DFT results

crystal, space group, case, functional, result
Gd2O7Si2, C2/m, -, DFT-r2SCAN, rms displacement along one axis at 0 K (Gd) 0.032 Å; rms displacement along one axis at 0 K (Si) 0.040 Å; rms displacement along one axis at 0 K (O) 0.059 Å
In4N12P6S, Cm, -, DFT-r2SCAN, electron Frohlich coupling 2.16; electron polaron binding 123 meV; electron polaron mass 2.0 m_e; hole Frohlich coupling 2.40; hole polaron binding 138 meV; hole polaron mass 2.6 m_e
Au3Bi4Nd3, I-43d, at T = 600 K, r2SCAN+rVV10, median free path (heat carriers) 24 nm; median speed (heat carriers) 1.6 km/s; median lifetime (heat carriers) 12 ps
Al2S3, Cc, at T = 600 K, DFT-r2SCAN, median free path (heat carriers) 36 nm; median speed (heat carriers) 3.0 km/s; median lifetime (heat carriers) 11 ps